Formula, Symmetry, System, Functional, Remark, Result, experimental value
Ca2PdN2, I4/mmm, -, r2SCAN-L, -, mean atomic volume 15.8 A^3/atom, -
RuGa2, Fddd, -2% biaxial strain in the (100) plane, HSE06, -, theoretical bandgap energy 0.74 eV, unstrained RuGa2 (Fddd): band gap = 0.42 eV
Ga2Au2Ba, I4/mmm, uniaxial strain ε = +0.75% along [001], r2SCAN, -, unit-cell parameter a 4.566 Å; c lattice constant 11.16 Å; mass density 9.577 g/cc; mean distance to the closest neighbouring atom 2.815 Å; min. Ga–1NN distance 2.630 Å; longest Ga bond length in the first coordination shell 2.630 Å, -
IrMoGe, Imma, -, HISS, -, mean atomic volume 14.5 A^3/atom, -
ordered Sn0.2Ge0.4Si0.4, Cm, -, PET-MAD-S 1.6 (machine-learned potential), -, Debye temperature derived from elastic moduli 343.4 K, -
Sn4SSeTe2, R3m, +2.4% (11-20) biaxial strain, r2SCAN, -, ⟨σ∥⟩ (tension positive) 1.267 GPa, -
ordered Si2.5Ge1.5C, R3m, under an applied pressure of 4 GPa, PBEsol, -, D(E) averaged from about 0.2 eV below to about 0.2 eV above EF 0.192 states/eV per atom, -
HgCu2SiSe2Te2, C2, -, evGW0@r2SCAN, -, theoretical lowest direct band-gap energy E_dir 0.343 eV, -
Sr3Se2Te, P-3m1, -, r2SCAN, -, mass density 4.583 g/cc; mean distance to the closest neighbouring atom 3.190 Å; unit-cell parameter a 4.537 Å; c lattice constant 11.15 Å; mean bond length between the Sr site and its 6 nearest neighbours 3.213 Å, -
Al3RhRu2, Cmmm, -, rSCAN, doubtful: it includes the strain energy of another functional's geometry, formation energy from the elements -0.89 eV per atom, -
Si2C3, C2/m, -, PBEsol, -, mean atomic volume 9.8 A^3/atom, -
Zn2CdS3, I-4m2, -, GW (G₀W₀@PBE), -, theoretical bandgap energy 2.62 eV, -